DFT results

LDA run on V3TiC2 (P3m1), on the lattice of TiTa3C2 finished: DOS near E_F (about ±0.2 eV) = 1.151 states/eV per atom, largest local magnetic moment (spin contribution) = 0.000 μB
HISS run on PtPdRu2O8 (Immm) finished: average volume per atom = 10.3 Å^3/atom
HSE06 run on alpha-IrV, -0.5% uniaxial strain along [100] finished: wavenumber of the lowest-lying optical phonon at the Brillouin zone centre (negative if imaginary) = 130.2 cm⁻¹
PBEsol run on HfCaO3 (R-3) (remark: without LO-TO splitting) finished: highest Γ-point phonon frequency = 663 cm⁻¹
MACE-MPA-0 (machine-learned potential) run on RhPtNiAl3 (P3m1) finished: stiffness matrix element C44 = 33.44 GPa, VRH Poisson's ratio = 0.416, longitudinal wave speed c_L in a polycrystal = 5.027 km/s, transverse wave speed c_T in a polycrystalline solid = 1.901 km/s, θ_D from the mean sound velocity = 269.7 K
LDA run on HgPbSnO2Cl2 (Cm) finished: bulk modulus K = 52 GPa
GW (G0W0@HSE06) run on IrNbSi (F-43m), on the lattice of NbIrGe finished: calculated min. direct gap = 1.716 eV
r2SCAN+D3(BJ) run on A-type Y2O3 (P-3m1) finished: calculated band-gap energy = 4.71 eV; vs expt.: Y2O3 (cubic, Ia-3): band gap 5.6 eV
r2SCAN run on Ba4SbTe2I (I4/mmm) (remark: doubtful) finished: average high-frequency dielectric constant = 6.031, long-wavelength refractive index n_∞ averaged over polarisation directions = 2.456
HSE06+BSE run on ordered Cs0.5Rb0.5K2TeH (I4/mmm) finished: RI at 589 nm (incl. excitons) = 2.370
HSE06 run on Fe2BC (Amm2) finished: wavenumber of the lowest-lying optical phonon at the Brillouin zone centre (negative if imaginary) = 107.1 cm⁻¹
r2SCAN run on CuAl2-type In2Ag, -2% biaxial strain in the (001) plane finished: wavenumber of the lowest-lying optical phonon at the Brillouin zone centre (negative if imaginary) = 47.13 cm⁻¹
PBEsol run on LiZnSO4F (C2/c) finished: formation enthalpy = -1.85 eV atom⁻¹
PBEsol run on ScInAl2N4 (C2/m), +1% biaxial strain in the (001) plane finished: average volume per atom = 10.2 Å^3/atom
LDA run on Ru2C (Pnnm) finished: average volume per atom = 11.0 Å^3/atom
PET-OMAD-S (machine-learned potential) run on AlGa3Ba (I4mm) finished: wavenumber of the lowest-lying optical phonon at the Brillouin zone centre (negative if imaginary) = 50.24 cm⁻¹
SCAN run on La3Zn2Ge (P4/mmm) finished: DOS near E_F (about ±0.2 eV) = 0.960 states/eV per atom
PBEsol run on GaAlIn2SbAs3 (Pmm2) finished: formation enthalpy = -0.22 eV atom⁻¹
HSE06 run on CaCsI3 (Cmcm), on the lattice of CsPbI3 finished: wavenumber of the lowest-lying optical phonon at the Brillouin zone centre (negative if imaginary) = 27.24 cm⁻¹
PBEsol run on ZrSi3C4 (P-4m2) (remark: doubtful: the cell is unstable against strain in DFT) finished: stiffness matrix element C11 = 403.3 GPa, stiffness matrix element C12 = 40.18 GPa, stiffness matrix element C13 = 131.4 GPa, stiffness matrix element C33 = 330.1 GPa, stiffness matrix element C44 = -61.73 GPa
LDA run on Cu2Zn3Y (Cmmm) (remark: doubtful: it includes the strain energy of another functional's geometry) finished: formation enthalpy = -0.28 eV atom⁻¹
PET-OMAD-S (machine-learned potential) run on Cu4CaAs2 (R-3m), +2.25% shear strain between [0001] and [1-100] finished: wavenumber of the lowest-lying optical phonon at the Brillouin zone centre (negative if imaginary) = 61.79 cm⁻¹
PBEsol run on Hf2TiO6 (P-31m) finished: stiffness matrix element C13 = 145.0 GPa, stiffness matrix element C33 = 269.5 GPa, stiffness matrix element C44 = 138.7 GPa, VRH Poisson's ratio = 0.277, longitudinal wave speed c_L in a polycrystal = 6.746 km/s, transverse wave speed c_T in a polycrystalline solid = 3.746 km/s
HSE06 run on In2GeS (I-42d) finished: calculated min. direct gap = 0.577 eV